DFT results

S_O near the amorphous HfO₂/MoS₂ monolayer heterointerface, 1.4 Å into the amorphous HfO2 from interface 2, at a site bonded to 4 Hf by HSE06+D3(BJ) (remark: one site in one model; shallow levels aren't counted; includes a wider rearrangement of the stack) => stable charge with the Fermi level at the VBM of monolayer MoS2 2 e, stable charge with the Fermi level at the CBM of monolayer MoS2 0.00 e